Simulation summary

| compound | symmetry | case | functional | remark | ε(0/-) − E_v [eV] |
|---|---|---|---|---|---|
| β-carborundum | - | B substitutional on Si paired with a vacancy on the Si sublattice (BSi–VSi) | DFT (r2SCAN) | B_Si–v_Si(0) can rearrange into a lower defect; B_Si–v_Si can rearrange into a lower defect | 0.70 |
| zinc-blende SiGe | F-43m | As on Si's site next to a vacancy of Ge, an ordered alloy | DFT (r2SCAN) | As_Si–v_Ge(0) can rearrange into a lower defect; As_Si–v_Ge(-1) can rearrange into a lower defect | 0.25 |